Simulation summary

At the DFT (PBEsol) level, Hf2FeIr3 (Cmmm) (+0.75% uniaxial strain along [001]) shows an a-axis lattice constant of 4.007 Å, a unit-cell parameter b of 12.26 Å, a c-axis length of 3.754 Å, a crystal density of 17.81 g/cm3, an average nearest-neighbor distance of 2.700 Å and a distance from iridium to the closest atom in its first coordination shell of 2.664 Å.
At the SevenNet-0 (machine-learned potential) level, ZrTa2C3 (zirconium tantalum carbide) (I4/mmm) (-1.2% uniaxial strain parallel to [100]) shows a strain energy per atom of 1.622 meV/atom and a uniaxial stress σ (positive in tension) of -3.662 GPa.
According to DFT-LDA, the Mo-Rh-Pt compound Mo2RhPt (Cmmm) (+2.25% shear, axes [100] and [010]) has a DOS within ~0.2 eV of EF of 0.733 states/eV per atom, a mean Fermi speed of 4.683 10⁵ m/s, a strain energy per atom of 4.892 meV/atom and a shearing stress (τ) of 4.846 GPa.
At the DFT (r2SCAN) level, RuAgCu2 (P2/m) (+3.6% biaxial strain in the (001) plane) shows a V/N of 14.2 Å³ per atom.
According to DFT (PBEsol), Hf3Ta2SbN6 (P3m1) has a DOS within ~0.4 eV of EF of 0.194 states/eV per atom.
At the DFT-LDA level, magnesium orthostannate (Mg2SnO4) (C2/m) (+0.75% uniaxial strain parallel to [100]) shows an electron effective mass of 0.29 mₑ.
At the DFT-LDA level, Na3SF (Pm-3m) shows a formation enthalpy of -1.97 eV/atom.
At the rVV10 level, ordered Al0.75In0.25SF (P3m1) shows an electron effective mass of 0.32 mₑ.